Within r²SCAN ΔSCF on r²SCAN+rVV10 geometries, a surface Cu atom (bonded to 9 Cu, and to O of the adsorbate; 0.1 Å above the adsorbate-free surface's top heavy atom; one of 4 alike) beside intact adsorbed Sn(OMe)4 on bare Cu(111) surface (surface concentration Γ = 1.14 nm⁻²) (remark: its lab check passed, but had no case like this; partly dissociated, with a bond stretched by over 18%) is found to have a Cu 2p3/2 binding energy (referenced to the Fermi level, calibrated to one measured line) of 932.40 eV, a Cu 2p3/2 binding energy shift relative to the substrate peak of -0.40 eV, a Cu 2p3/2 XPS shift due to initial-state effects, measured from the substrate's own peak of -0.45 eV and a relaxation contribution to the Cu 2p3/2 chemical shift with respect to the substrate peak of 0.05 eV.